Simulation summary

HgZnGaSb2 (space group P2/m), at 8 GPa by PBE → longest center-to-vertex distance in the Ga coordination polyhedron 3.011 Å, relative change in volume ΔV/V0 -14.47 %
Ga3Al3P4As2 (space group Pmm2, No. 25), uniaxial [010] strain of +1% by PBE → longest center-to-vertex distance in the Ga coordination polyhedron 2.463 Å, mean transverse strain ε_trans -0.235 %
In2GaAlN4 (space group Pm), -1% uniaxial strain along [001] by PBEsol → longest center-to-vertex distance in the Ga coordination polyhedron 2.031 Å, mean transverse strain ε_trans 0.277 %
Sc2InGa3N6 (space group Pm, No. 6), biaxial ε∥ = +2%, (001) plane by PBEsol → longest center-to-vertex distance in the Ga coordination polyhedron 2.318 Å, out-of-plane strain ε⊥ for the (001) orientation -0.884 %
InGaNAs (space group Pm, No. 6), uniaxial [010] strain of -0.5% by PBEsol → longest center-to-vertex distance in the Ga coordination polyhedron 2.126 Å, mean transverse strain ε_trans 0.131 %
GaAlO3 (space group Cm, No. 8), biaxial ε∥ = +1%, (100) plane by PBEsol → longest center-to-vertex distance in the Ga coordination polyhedron 2.062 Å, out-of-plane strain ε⊥ for the (100) orientation -1.173 %
ordered Ga0.25Al0.75As (space group Amm2, No. 38), uniaxial [100] strain of -1.5% by PBEsol → longest center-to-vertex distance in the Ga coordination polyhedron 2.455 Å, mean transverse strain ε_trans 0.376 %
monoclinic InGaO3 (space group C2/m), +4.5% biaxial strain in the (010) plane by PBEsol → longest center-to-vertex distance in the Ga coordination polyhedron 1.935 Å, out-of-plane strain ε⊥ for the (010) orientation -2.577 %
CuGaAsCl (space group I212121, No. 24), biaxial ε∥ = -0.8%, (100) plane by PBE → longest center-to-vertex distance in the Ga coordination polyhedron 2.626 Å, out-of-plane strain ε⊥ for the (100) orientation 0.747 %
ordered GaSb0.5As0.5 (space group Pmm2, No. 25), biaxial ε∥ = +2%, (001) plane by PBE → longest center-to-vertex distance in the Ga coordination polyhedron 2.721 Å, out-of-plane strain ε⊥ for the (001) orientation -1.715 %
Ga3AsSb2 (space group Imm2, No. 44), uniaxial [100] strain of -1.6% by PBE → longest center-to-vertex distance in the Ga coordination polyhedron 2.687 Å, mean transverse strain ε_trans 0.347 %
InGa4AlN6 (space group Cm, No. 8), biaxial ε∥ = -2%, (010) plane by PBEsol → longest center-to-vertex distance in the Ga coordination polyhedron 1.978 Å, out-of-plane strain ε⊥ for the (010) orientation 1.504 %
ScInGaN3 (space group Imm2, No. 44), biaxial ε∥ = -2.4%, (001) plane by PBEsol → longest center-to-vertex distance in the Ga coordination polyhedron 1.976 Å, out-of-plane strain ε⊥ for the (001) orientation 3.022 %
Ti3Ni3Ga2B (space group Amm2, No. 38), biaxial ε∥ = +1%, (001) plane by PBEsol → longest center-to-vertex distance in the Ga coordination polyhedron 3.013 Å, out-of-plane strain ε⊥ for the (001) orientation -0.920 %
Al2Ga2P3As (space group Pm, No. 6), uniaxial [100] strain of -1.6% by PBEsol → longest center-to-vertex distance in the Ga coordination polyhedron 2.426 Å, mean transverse strain ε_trans 0.320 %
InGaP2 (space group Cm), at 0.5 GPa by PBEsol → longest center-to-vertex distance in the Ga coordination polyhedron 2.383 Å, relative change in volume ΔV/V0 -0.646 %